Computed values

[TM] Mg2TiAu3 (P4/mmm), (101) surface, 6.0 Å film (remark: doubtful): electronic density of states near the Fermi level (within about 0.2 eV) = 0.586 states/eV per atom, spin polarization around the Fermi energy = 10.93 %
[r²SCAN] In₂AgAu₇Sb₂ (I4/mmm, No. 139), P_Sb defect, 1 out of 4: substitutional energy = 0.95 eV
[HSE06] CoMgB (P4/nmm, No. 129): computed electronic band gap = 0.00 eV
[mBEEF] Al₄CaBaSe₄Te₄ (C222, No. 21): ΔEf = -1.19 eV/atom
[LDA] Ag₃AsO₄ (P4̄3n, No. 218), W_As defect, 1 out of 4: electronic density of states near the Fermi level (within about 0.4 eV) = 0.054 states/eV per atom
[HSE06] GaBAs₂ (112̄0) surface (P3m1, No. 156), film thickness 14.6 Å: electron affinity = 4.04 eV
[HSE06] Sn₄AuIr (101) surface (P4/mmm, No. 123), film thickness 11.3 Å: work function Φ = 4.24 eV
[PBEsol] BiGaO₄ (Cmmm, No. 65), S_O defect (next to 1 Bi and 2 Ga), 1 out of 16 (remark: doubtful: the k-points may have missed a band edge, or a crossing of bands): computed E_gap (HOMO-LUMO) = 0.017 eV
[r²SCAN] RuAgO3 (Pmmm), neutral O vacancy (2-fold site), 30-atom cell, from the pure elements: formation energy = 3.56 eV
[PBEsol] RuMn₅Nb₆ (001) surface (Immm, No. 71), film thickness 6.5 Å: electronic density of states near the Fermi level (within about 0.2 eV) = 0.976 states/eV per atom, spin polarization around the Fermi energy = -45.87 %, maximum local spin moment = 1.919 μ_B
[rVV10] Sn₄GeS₄Se₆ (Cm, No. 8): V/N = 25.1 Å^3/atom
[PBEsol] GaZnMg₄, (110) surface slab, t ≈ 12 Å, outermost Ga atoms replaced with Al: mean nearest-neighbour (NN) spacing = 2.843 Å, vertical height h between the lowest and highest atoms = 9.256 Å, minimum distance d_min from a substitution site to any atom in the rest of the slab = 2.893 Å